Simulation summary

the 4-cation-layer rutile (P42/mnm) SnO2(110) slab in vacuum (2×1 cell, with 2 NH3 taken up on each face per 43 Å² cell) was studied in r²SCAN+rVV10 (remark: not checked against measurements), where its surface stress along the cell's 6.40 Å edge (positive if tensile) equals 0.30 N/m, its surface stress perpendicular to the cell's 6.40 Å edge (positive if tensile) equals -0.46 N/m and its magnitude of the shear surface stress along the cell's 6.40 Å edge equals 0.11 N/m.